Simulation summary

According to HSE06, spinel CdIn2O4 has a calculated minimum vertical gap between the valence and conduction bands of 2.62 eV, a calculated band gap with SOC of 2.54 eV, a mass per unit volume of 6.95 g/cm3 and a ΔE vs. competing phases of -37 meV atom⁻¹. Measurements on it find a density of 6.92 g/cm³ (spinel, powder).